At the r2SCAN meta-GGA level, the (10-10) Ru1 Ti5 surface in P63/mmc, no. 194 (14.1 Å film) shows an electronic density of states near the Fermi level (within about 0.2 eV) of 1.355 states/eV per atom.

According to r2SCAN meta-GGA, the (311) surface of PtIn2 in Fm-3m (5.8 Å film) has a γ_surf of 1.16 J m-2.